DFT results

Task: estimate the r2SCAN result for NaZnVO4 (I-4).
Answer: cell volume per atom 15 Å³/atom

Q: What does r2SCAN+rVV10 give for tetragonal Cs2KSbS4 (I-42m)?
A: The cell volume per atom is 34 Å³/atom.